DFT results

According to r2SCAN+rVV10, Nb₂Se₉ (P-1, No. 2) has a formation energy per atom of -0.6 eV per atom.

According to r²SCAN, K₂W₄O₁₃ (C2, No. 5) has a formation energy per atom of -2.4 eV per atom.

According to r²SCAN, ScPt (Cmcm) has a formation energy per atom of -1.3 eV per atom. In the lab, ScPt (phase not stated) shows a formation enthalpy of -209.6 kJ/mol (298 K, high temperature calorimetry).

At the r2SCAN+rVV10 level, LiSr2Sn3 (P6/mmm) shows a formation energy per atom of -0.7 eV per atom.